DFT results

Crystal; Symmetry; Functional; Result
Zn8CrSn3O2N10; Pc; r2SCAN meta-GGA; volume 12.5 Å³ per atom
MgHgZn2S4; I-42m; r2SCAN meta-GGA; net moment 0.00 μB per atom